First-principles data

Crystal & Symmetry & Case & Method & Remark & Largest shift of a host atom [Å] \\
\hline
Sr₂Rh₄CuSb₃ & P-4m2, tetragonal & point defect Hᵢ⁰, 30 atoms per supercell & r²SCAN & - & 0.123 \\
Hf₄Bi₂AsP & P-3m1, trigonal & point defect Hfᵢ⁰, 32 atoms per supercell & r²SCAN & - & 0.334 \\
Ge₂SiC & R3m, rhombohedral & point defect Si_C⁰, 28 atoms per supercell & r²SCAN & - & 0.355 \\
SrMgZn & P31m, trigonal & point defect Mgᵢ⁰, 27 atoms per supercell & r²SCAN & - & 0.860 \\
Hf₃PtCu₂Zn₃ & P31m, trigonal & point defect Cᵢ⁰, 27 atoms per supercell & r²SCAN & - & 0.173 \\
BaAg₂Al₂ & P4/nmm, tetragonal & point defect Oᵢ⁰, 30 atoms per supercell & r²SCAN & - & 0.736 \\
Cd₅SSeTe₃ & Cm, monoclinic & point defect Seᵢ⁰, 30 atoms per supercell & r²SCAN & - & 1.161 \\
ScGa₃Al₂N₆ & R3, rhombohedral & point defect Gaᵢ⁰, 48 atoms per supercell & r²SCAN & - & 1.110 \\
Au₅AgSi & P4/mmm, tetragonal & point defect Agᵢ⁰, 28 atoms per supercell & r²SCAN & - & 0.220 \\
Nb₃AlC & Cmcm, orthorhombic & point defect Al_Nb⁰ (15-fold site), 30 atoms per supercell & r²SCAN & - & 0.105 \\
LiAgPb2Cl6 & R3 & neutral O interstitial, 40-atom cell & r²SCAN & - & 1.110 \\
Nb₁₂InSb₃ & Pmmm, orthorhombic & point defect Cᵢ⁰, 32 atoms per supercell & r²SCAN & - & 0.374 \\
Pt₂SSe₂Te & Pm, monoclinic & point defect Seᵢ⁰, 24 atoms per supercell & r²SCAN+D3(BJ) & - & 1.520 \\
Y₅Ru₂Au & Fmmm, orthorhombic & point defect Arᵢ⁰, 32 atoms per supercell & r²SCAN & - & 0.415 \\
Ti₄Al₅ & I4/mmm, tetragonal & point defect Heᵢ⁰, 27 atoms per supercell & r²SCAN & - & 0.138 \\
BaLaPt₈B₂ & P6/mmm, hexagonal & point defect Cᵢ⁰, 36 atoms per supercell & r²SCAN & - & 0.631 \\
Hf₄InN₃ & P6₃/mmc, hexagonal & point defect Hᵢ⁰, 48 atoms per supercell & r²SCAN & - & 0.142 \\
K₂Sb₂SeTe₃ & P1, triclinic & point defect Te_Se⁰, 32 atoms per supercell & GGA-PBEsol & - & 0.434 \\
Ga₇P₃AsSb₃ & Cm, monoclinic & point defect Oᵢ⁰, 42 atoms per supercell & r²SCAN & - & 0.466 \\
RbInP & C2/m, monoclinic & point defect Fᵢ⁰, 36 atoms per supercell & r²SCAN & - & 0.222 \\
Ba₃Cu₄P₄ & P-3m1, trigonal & point defect Bᵢ⁰, 33 atoms per supercell & r²SCAN & - & 1.716 \\
BaNb5O8 & P4/m & neutral Ar interstitial, 28-atom cell & r²SCAN & - & 0.849 \\
Ti₈N₃O & C2/m, monoclinic & point defect Nᵢ⁰, 36 atoms per supercell & r²SCAN & - & 0.159 \\
CuIn₂Sn₂ & C2/c, monoclinic & point defect Snᵢ⁰, 30 atoms per supercell & GGA-PBEsol & - & 2.214 \\
Hg₂Zn₄STe₅ & Cm, monoclinic & point defect Hg_Zn⁰ (site 4 of 4), 36 atoms per supercell & r²SCAN & - & 0.176 \\
SrRhGa₆ & P4/mmm, tetragonal & point defect Rhᵢ⁰, 32 atoms per supercell & r²SCAN & - & 0.095 \\
TiMoAl4 & I-4m2 & neutral Al vacancy (next to 8 Al and 4 Ti), 48-atom cell & r²SCAN & doubtful: the cells may differ in a second way, such as a distortion that only some of them made, so their differences needn't come from the stated change & 0.129 \\
LaPo & Fm-3m & neutral Po interstitial, 32-atom cell & r²SCAN & - & 0.495 \\
CaNbSi₂O₇ & C2, monoclinic & point defect Oᵢ⁰, 33 atoms per supercell & r²SCAN & - & 0.533 \\
Ba₆PtAu₂Zn & R3, rhombohedral & point defect V_Au⁰ (next to 1 Zn), 30 atoms per supercell & r²SCAN & - & 0.659 \\
Bi₂WO₆ & P4₂/mnm, tetragonal & point defect Hᵢ⁰, 36 atoms per supercell & r²SCAN & - & 0.388 \\
Y2Sc4Ge3O2 & I4/mmm & neutral Y vacancy, 33-atom cell & r²SCAN & - & 0.138 \\